Computed values

r2SCAN gives monoclinic Ag2 Ba8 Pt1 Rh1 in P2/m, #10 a density of 4.76 g/cm³.

r2SCAN gives Y3FeAl3Ge2 in P-62m a nearest neighbours (Fe–Al) of 2.61 Å, a nearest neighbours (Al–Ge) of 2.78 Å and a nearest neighbours (Y–Fe) of 2.85 Å.